DFT results

AlGaInP₃ (P3m1), +0.8% uniaxial strain along [0001] by GW (G0W0@PBE) => calculated smallest direct gap 1.831 eV
Nb (Im-3m), at 3 GPa by PBEsol => lattice constant a 3.257 Å, density 8.930 g/cm³, mean distance to the nearest neighbour 2.821 Å, shortest distance from Nb to its first shell of neighbours 2.821 Å, longest distance from Nb to its first shell of neighbours 2.821 Å, change in volume -1.557 %; vs measured: Nb (Im-3m) at ambient pressure: a = 3.3 Å (293 K, X-ray diffraction), density 8.57 g/cm³ (at STP)
AlGa₂ScN₄ (P-42m) by PET-OMat-S (machine-learned potential) => elastic constant C44 100.9 GPa, Poisson's ratio (Hill average) 0.294, longitudinal speed of sound in a polycrystal 7.581 km/s, transverse speed of sound in a polycrystal 4.094 km/s, elastic Debye temperature 590.9 K
AuAg2Sn (P-3m1) by PET-MAD-S 1.6 (machine-learned potential) => volume 19 Å³/atom
antifluorite Rb₂S (Fm-3m) by PBEsol => Poisson's ratio (Hill average) 0.307, longitudinal speed of sound in a polycrystal 3.110 km/s, transverse speed of sound in a polycrystal 1.640 km/s, elastic Debye temperature 163.5 K
β-Cu₃Sb by PBEsol (remark: doubtful: the cell is unstable against strain in DFT) => elastic constant C11 88.65 GPa, elastic constant C12 138.7 GPa, elastic constant C44 9.42 GPa
TiNb3H8 (Pm-3m) by PET-OMAD-S (machine-learned potential) => formation energy -0.4 eV/atom
3C-SiC (F-43m) by LDA => calculated smallest direct gap 4.583 eV; vs measured: smallest direct gap 6.0 eV (cubic, 300 K)